Computed values

Compound, Symmetry, Theory, Remark, ΔH_f [eV atom⁻¹]
ZrCuAl, Imma, DFT-r2SCAN, -, -0.5
chalcopyrite MgSiAs2, I-42d, mBEEF, -, -0.4
Ir4HgGa3, P4/mmm, DFT (LDA), doubtful: it includes the strain energy of another functional's geometry, -0.1
PtTiSnSe6, "P-31m, #162", PET-OMat-S (machine-learned potential), doubtful: it includes the strain energy of another functional's geometry, -0.6